Task: estimate the r²SCAN+rVV10 result for a metal-ferroelectric-metal stack of (001)-oriented P4mm PbTiO₃ and V(001) electrodes at zero bias (16 cation planes thick, ending in TiO2 below and PbO above, bcc V strained to fit the film, abrupt single-domain model, polarized toward the top interface) (remark: the same calculation in HSE06 missed its lab check; the electrode is strained by up to 7.9%; carriers spilled into the film in r2SCAN+rVV10, so barriers and fields reflect a pinned band edge, not the interface).
Answer: φ_Bn at the interface where P points from the electrode into the film -0.06 eV, Schottky barrier for electrons Φ_Bn (P toward the contact) 0.05 eV, hole SBH at the interface on the tail side of the polarization vector 2.12 eV and hole Schottky barrier height with polarization pointing toward the interface 2.01 eV

Task: estimate the RPBE//rev-vdW-DF2 result for the elementary step HCN* + * → CN* + H* on tetragonal WSi₂(112) with Si termination (remark: not checked against measurements; the surface itself rearranges).
Answer: reaction energy for separately adsorbed reactants and products -0.43 eV

Task: estimate the r²SCAN+rVV10 result for HfO₂ (Pca2₁) (biaxially strained (-1%) (001) film, monodomain state, direction 1 the long axis and direction 3 the polar axis, with P measured from fluorite) (remark: not checked against measurements).
Answer: clamped-film piezoelectric coefficient d33,f along the film normal -2.62 pm/V

Task: estimate the r2SCAN meta-GGA result for an osmium dopant on a silicon site (Os_Si) in 4H-SiC (quasi-cubic (k) Si site, total magnetic moment 1 μB for q = +1 and 0 μB for q = 0, metastable configuration for q = 0) (remark: such values missed their lab check).
Answer: Franck–Condon shift d_FC in charge state +1, from the geometry of charge state 0 0.23 eV, Huang–Rhys factor in charge state +1, starting from the geometry of charge state 0 2.8, effective phonon energy at charge +1, +1/0 configuration coordinate 66 meV, Franck–Condon shift d_FC in charge state 0, from the geometry of charge state +1 0.23 eV, Huang–Rhys factor in charge state 0, starting from the geometry of charge state +1 2.8 and effective phonon energy at charge 0, +1/0 configuration coordinate 66 meV